First-principles data

Q: What does DFT (r2SCAN) give for KCuTiSeS₂ [P2₁/m]?
A: The L* is 63, the a* is -6, the CIELAB yellow-blue coordinate b* is 14 and the CIELAB chroma C* is 15.

Q: What does DFT (r2SCAN) give for LaZn2Al [Amm2]?
A: The L* is 84, the a* is 0.00, the CIELAB yellow-blue coordinate b* is 0.00 and the CIELAB chroma C* is 0.00.

Q: What does DFT (r2SCAN) give for La₃Pt₂Zn₉ [Immm]?
A: The L* is 81, the a* is 1, the CIELAB yellow-blue coordinate b* is 2 and the CIELAB chroma C* is 2.

Q: What does DFT (r2SCAN) give for NiPt₄Cu [P4/mmm]?
A: The L* is 87, the a* is 0.00, the CIELAB yellow-blue coordinate b* is 4 and the CIELAB chroma C* is 4.

Q: What does DFT (r2SCAN) give for Sc₄GeAsS₂ [P2/m]?
A: The L* is 69, the a* is -1, the CIELAB yellow-blue coordinate b* is 4 and the CIELAB chroma C* is 4.

Task: estimate the DFT (r2SCAN) result for Ba₃Mg₇Al₂ [R3̄m].
Answer: L* 83, a* -2, CIELAB yellow-blue coordinate b* 1 and CIELAB chroma C* 2

Q: What does DFT (r2SCAN) give for Ba₃Mg₄In₂ [C2/m]?
A: The L* is 75, the a* is 6, the CIELAB yellow-blue coordinate b* is -2 and the CIELAB chroma C* is 6.

Q: What does DFT (r2SCAN) give for Pd₅Cu₂Au [Immm]?
A: The L* is 84, the a* is -1, the CIELAB yellow-blue coordinate b* is 4 and the CIELAB chroma C* is 4.